First-principles data

When Cl6K3Ti (R-3) is calculated with DFT (r2SCAN), the mean atomic volume is 29.4 Å^3/atom.
We ran r2SCAN+SOC on a neutral Y vacancy (next to 4 Ca and 8 Y) in CaMgY2 (P4mm) (32-atom cell) and found that its near-Fermi-level density of states (DOS, window half-width ≈ 0.4 eV) is 1.281 states/eV per atom.
When the (001) surface of ScZnIn2 (Cmcm) (5.0 Å film) is calculated with DFT (r2SCAN), the surface energy is 0.74 J m⁻².
We ran hybrid DFT (HSE06) on Ag substituting for Nb in NbS (P3m1) (1 in 18) and found that its energy of substitution is 2.02 eV.
When NiPdSn4 (P21/c) is calculated with hybrid DFT (HSE06) (remark: doubtful: it includes the strain energy of another functional's geometry), the heat of formation is -0.21 eV per atom.
We ran optB88-vdW on NiSi2 (Fm-3m) and found that its near-Fermi-level density of states (DOS, window half-width ≈ 0.4 eV) is 0.286 states/eV per atom.
When the (100) surface of SrCaSb (I4/mmm) (7.2 Å film) is calculated with r2SCAN+D3(BJ)+SOC, the WF is 2.88 eV.
We ran HISS on a GaHf4InN2(11-20) slab (P-6m2) (6.4 Å thick) and found that its near-Fermi-level density of states (DOS, window half-width ≈ 0.2 eV) is 0.324 states/eV per atom.
When Se3V2 (C2/m) is calculated with SOGGA, the near-Fermi-level density of states (DOS, window half-width ≈ 0.2 eV) is 0.414 states/eV per atom.
We ran DFT (r2SCAN) on Cu substituting for Zn in CdHg2ZnS4 (I-42m) (1 in 4) and found that its lattice parameter a is 5.736 Å, its c is 11.61 Å, its average bond length at the dopant site (4 nearest neighbors) is 2.284 Å and its change in average atomic volume is -0.778 %.
When K2S4SrZn2 (C2/m) is calculated with hybrid DFT (HSE06), the lattice parameter a is 15.83 Å, the lattice parameter b is 4.043 Å and the c is 8.021 Å.
We ran AM05 on ilmenite-type CuO3V (R-3) and found that its theoretical bandgap energy is 0.71 eV.
When a neutral vacant tin site (VSn) (8-fold site) in Co5Ga3Sn2 (P21/m) (40 atoms per supercell) is calculated with DFT (r2SCAN), the average outward movement of the atoms coordinating the defect site is -0.184 Å and the maximum host-atom displacement is 0.297 Å.
When substitutional iron on the silicon site (FeSi) in CsCl-type CoSi (1 out of 16) is calculated with hybrid DFT (HSE06), the energy of substitution is -1.19 eV.
We ran DFT (LDA) on an ultrathin sheet of S7SeSn3Ti (Pm) (2 ML) and found that its EA is 6.16 eV.
We ran DFT (r2SCAN) on a (0001) film of HfSi2 (about 11 Å thick, with V for the outermost Hf) and found that its near-Fermi-level density of states (DOS, window half-width ≈ 0.2 eV) is 0.410 states/eV per atom, its near-E_F spin polarization is 0.24 % and its maximum atom-resolved spin moment is 1.569 Bohr magnetons.
When an Al4InP5(1 0 0) slab (I-4) (13.1 Å thick) is calculated with hybrid DFT (HSE06), the EA is 4.16 eV.
We ran r2SCAN+rVV10 on an ultrathin sheet of CrCu2Se4 (I-42m) (1-layer-thick film) and found that its theoretical minimum direct energy gap is 0.656 eV.
We ran vdW-DF3-opt1 on a (100) slab of In6Y (thickness ≈ 10 Å, Sn substituted for the outermost In) and found that its near-Fermi-level density of states (DOS, window half-width ≈ 0.2 eV) is 0.527 states/eV per atom.
When the (110) surface of ScPtNiSn (F-43m) (9.0 Å film) is calculated with SOGGA, the near-Fermi-level density of states (DOS, window half-width ≈ 0.2 eV) is 0.662 states/eV per atom.
We ran HSE12s on a Ge2MgPdSr(1 0 0) slab (I-4m2) (4.3 Å thick) and found that its WF is 2.92 eV.
When B2La3N4 (Immm) is calculated with hybrid DFT (HSE06) (remark: doubtful: it includes the strain energy of another functional's geometry), the heat of formation is -1.39 eV per atom.
We ran DFT (r2SCAN) on substitutional yttrium on the uranium site (YU) in Si3U (Pm-3m) (1 out of 8) and found that its energy of substitution is 0.56 eV.
We ran DFT (r2SCAN) on a Ba4Ca5Sr4(1 0 1) slab (I4/m) (11.0 Å thick) and found that its surface energy is 0.44 J m⁻².
When Ni3O6Pt (R3) is calculated with r2SCAN50, the theoretical width of the largest electronic gap close to E_F is 3.556 eV, the theoretical HOMO-LUMO gap is 3.556 eV and the maximum atom-resolved spin moment is 1.826 Bohr magnetons.
When Pb substituting for Y in YScAl2N4 (R3m) (1 in 4) is calculated with DFT (r2SCAN), the lattice parameter a is 3.098 Å, the c is 30.74 Å, the average bond length at the dopant site (6 nearest neighbors) is 2.415 Å and the change in average atomic volume is 0.398 %.
When a neutral vacant aluminum site (VAl) (site 1 of 4) in Al2InN4Sc (P3m1) (48 atoms per supercell) is calculated with hybrid DFT (HSE06) (remark: doubtful: the cell, or its vacuum, may be too small for this result), the theoretical width of the largest electronic gap close to E_F is 0.892 eV and the theoretical HOMO-LUMO gap is 0.203 eV.
When an Al2As6Ga3In(1 0 0) slab (C2) (12.1 Å thick) is calculated with hybrid DFT (HSE06), the theoretical minimum direct energy gap is 1.609 eV.
When substitutional hydrogen on the oxygen site (HO) (site 1 of 3) in langasite-type Ba3Ga3NbO14Si2 (2.38% H-doped) is calculated with DFT (r2SCAN), the lattice parameter a is 8.530 Å, the c is 5.225 Å, the average distance from the dopant atom to the nearest neighboring atom is 1.517 Å and the change in average atomic volume is 0.316 %.
When a neutral vacant hafnium site (VHf) in AlAuHf (P-6m2) (36 atoms per supercell) is calculated with DFT (LDA) (remark: doubtful), the near-Fermi-level density of states (DOS, window half-width ≈ 0.4 eV) is 0.565 states/eV per atom.
We ran DFT-PBEsol on a HfPo(11-20) slab (P63/mmc) (3.7 Å thick) and found that its near-Fermi-level density of states (DOS, window half-width ≈ 0.4 eV) is 1.467 states/eV per atom.
We ran DFT (LDA) on BaInRh2 (R-3m) and found that its heat of formation is -0.28 eV per atom.